Computed values

Formula & System & Method & Remark & Initial-state Ga 1s binding-energy shift (relative to its element's mean in the defect-free film) [eV] & Initial-state Ga 1s binding-energy shift (relative to the same atom without the defect) [eV] \\
\hline
low-density a-InGaZnO$_{4}$ (ρ = 5.53 g/cm³) & Ga atom (neighbours O at 1.78, 1.89 and 1.90 Å; H at 1.58 Å; nearest metal Zn at 3.07 Å; 1.58 Å from the defect) at an O vacancy holding one H (charge -1; as H on metal; the missing O was bonded to 1 In, 2 Ga and 1 Zn; nearest metals Ga at 1.8 Å, In at 2.5 Å, Ga at 2.5 Å, Zn at 2.7 Å and Zn at 2.9 Å) & r2SCAN meta-GGA & not checked against measurements; a learned potential made the glass; it may ionize in a larger cell; metals trap two of the electrons, and in HSE06 such forms are almost never as stable as charge +1; includes a lasting rearrangement of the glass; without the cell's charged background, about 0.2 eV higher per unit of positive charge; with the core hole its sign may differ & -0.14 & -0.03 \\